First-principles data

BP (F-43m) with Se on 3.12% of the P sites (1.3×10²¹ cm⁻³), periodic array of neutral dopants, at the undoped r2SCAN lattice, site symmetry -43m
functional: r2SCAN
remark: not checked against measurements
mean Se nearest-neighbour bond length: 2.076 Å
displacement of the Se atom from its ideal lattice site: 0.00 Å
⟨dNN⟩ of the replaced atom in the pure host: 1.964 Å